Task: estimate the HSE06 ΔSCF on r²SCAN geometries result for the metal atom (of those within 4 Å) whose 1s level changes most at interstitial H (charge +1) in amorphous In-Zn mixed oxide with a molar In-to-Zn ratio of 1:3 (remark: not checked against measurements; a learned potential made the glass; some sites include a lasting rearrangement of the glass).
Answer: scatter (1σ) of the core-level Zn 2p binding-energy shift (over 15 sites where that is Zn) 0.35 eV

Task: estimate the HSE06 on r²SCAN geometries result for an O atom (bonded to 2 In and 2 Zn; 2.61 Å from the defect) at an O vacancy (charge +2; the missing O was bonded to 1 In and 3 Zn; nearest metals Zn at 2.3 Å, Zn at 2.3 Å, Zn at 2.5 Å, In at 2.5 Å and Zn at 3.0 Å) in amorphous In-Zn mixed oxide with a molar In-to-Zn ratio of 1:1 (remark: such values missed their lab check; a learned potential made the glass).
Answer: quadrupole coupling C_Q of ¹⁷O 3.16 MHz

Q: What does r²SCAN+rVV10 give for rock salt-type Al₀.₆₇Sc₀.₃₃N:Ca,Si (4.17% Ca, 4.17% Si, relative to all cations) (no applied stress, one SQS realization with cell contents Al₂₈Sc₁₆Si₂Ca₂N₄₈)?
A: The effective coordination number of Al is 5.7, the mean bond length of Al is 2.068 Å, the effective coordination number of Sc is 5.8, the mean bond length of Sc is 2.171 Å, the effective coordination number of Ca is 5.9 and the mean bond length of Ca is 2.264 Å.

Task: estimate the optB88-vdW//rev-vdW-DF2 result for the dissociation of adsorbed MoO(OH) into adsorbed MoO and OH on the Si-terminated Mo₃Si(110) surface (remark: this method puts whole depositions too far uphill).
Answer: reaction energy (each species adsorbed separately) 0.47 eV